| Crystal | Symmetry | Case | Method | Remark | Result |
|---|---|---|---|---|---|
| zirconium(IV) silicate (ZrSiO$_{4}$) | No. 141 | Ru interstitial defect (Ru$_\text{i}$) | hybrid DFT (HSE06) | a lower state may be missing; a charge may not be stable; this method missed its lab check on levels | zero-phonon line energy E$_{ZPL}$ for capture of a hole by the defect with charge +1 4.03 eV; Franck–Condon shift for hole capture at charge +1 1.74 eV; ⟨ħω⟩ (h⁺ capture, initial q = +1) 59 meV; lower-bound Huang-Rhys factor for capture of a hole by the defect with charge +1 29.5; ΔE$_{b}$ (classical, nonradiative hole capture, q = +1) 0.76 eV; peak emission energy E$_{em}$ for hole capture at charge +1 (if radiative) 2.30 eV |
| single Ti atom adsorbed at the B step edge (triangular microfacet) of Ir(111) | - | - | transition-state theory on PBEsol with r²SCAN+rVV10's prefactor | the same calculation in r2SCAN+rVV10 missed its lab check on barriers | rate constant k(25 °C) per path for descent of the step by hopping 47 s⁻¹; rate constant k(100 °C) per path for descent of the step by hopping 7000 s⁻¹; rate constant k(250 °C) per path for descent of the step by hopping 2.1e+06 s⁻¹; rate constant k(400 °C) per path for descent of the step by hopping 5.1e+07 s⁻¹ |
| cubic gallium monoarsenide | - | Ga-site Cr (CrGa), charge -1, spin 2, about Cs symmetry, nucleus: Ga with 4 As at 2.41 to 2.46 Å, 4.07 Å from the atom with the most spin | PBEsol on HSE06 geometries | the isotropic part lacks core polarization | ⁶⁹Ga isotropic hyperfine coupling 48.5 MHz; ⁶⁹Ga anisotropic hyperfine parameter b (A∥ = a + 2b) 0.66 MHz |
| the reaction NiN* → Ni* + N* on Al-terminated NiAl(100) | - | - | optB88-vdW//rev-vdW-DF2 | the same calculation in rev-vdW-DF2 missed its lab check | reaction barrier measured from the adsorbed reactant 0.20 eV |
| a-HfO$_{2}$, initially bare, with O swapped for 2 Br at 2.5 nm⁻² | - | recoil ejection of HfBr from the surface, single trajectory, E$_{recoil}$ = 20.29 eV, HfBr with its bridging ligands kicked collectively along the outward normal, 3 Hf–O + 3 Hf–Br + 1 Br–Hf bonds to the surface, Hf depth 1.62 Å below the top atom, cell area 1.19 nm², 0 K, leaving fragment = kicked atoms + ligands still attached − any lost | r²SCAN molecular dynamics | a learned potential made the glass | restoring force on the departing fragment at 132.77 fs 3.47 eV/Å; restoring force on the departing fragment at 168.73 fs 0.73 eV/Å; restoring force on the departing fragment at 207.73 fs 0.82 eV/Å; restoring force on the departing fragment at 249.72 fs 1.26 eV/Å |
| amorphous In-Ga-Zn-O (In:Ga:Zn = 5:1:6) | - | O atom (of a hydroxyl; neighbours Zn at 1.99 Å (which has 4 O), Zn at 1.99 Å (4 O), In at 2.49 Å (4 O); H at 0.971 Å; 0.97 Å from the defect) at interstitial H (charge -1; as a hydroxyl; nearest metals Zn at 2.4 Å, Zn at 2.4 Å, In at 2.6 Å, In at 2.7 Å and Ga at 3.1 Å) | LAK on r²SCAN geometries | such values missed their lab check; a learned potential made the glass; it may ionize in a larger cell; metals trap two of the electrons, and in HSE06 such forms are almost never as stable as charge +1 | electric quadrupole coupling constant C_Q of the O-17 nucleus -6.61 MHz; electric-field-gradient (EFG) asymmetry η 0.41 |
| tungsten(IV) selenide (WSe$_{2}$) | - | primary knock-on selenium atom, 2H polytype, coordinated by 3 W, 150-atom supercell, T = 0 K, r2SCAN+rVV10 lattice parameters, recoil direction about 3° from [10$\bar{1}$0] and 65° from the direction to a bonded neighbor, impact parameter 1.5 Å with the W atom 3.9 Å ahead | r²SCAN molecular dynamics | - | maximum displacement of the primary knock-on atom after a recoil of 6.91 eV 1.36 Å; maximum displacement of the primary knock-on atom after a recoil of 9.95 eV 1.74 Å; maximum displacement of the primary knock-on atom after a recoil of 11.9 eV 2.05 Å; maximum displacement of the primary knock-on atom after a recoil of 14.3 eV 2.44 Å; maximum displacement of the primary knock-on atom after a recoil of 17.2 eV 2.82 Å; maximum displacement of the primary knock-on atom after a recoil of 20.6 eV 3.21 Å |
| α-Al2O3 | R-3c | Mg on Al's site next to N on O's site, charge -1, spin 1/2, about C1 symmetry | hybrid DFT (HSE06) | - | net spin magnetization summed over all Al sites 0.01 electrons; net spin magnetization summed over all Mg sites 0.02 electrons; net spin magnetization summed over all N sites 0.84 electrons; net spin magnetization summed over all O sites 0.13 electrons |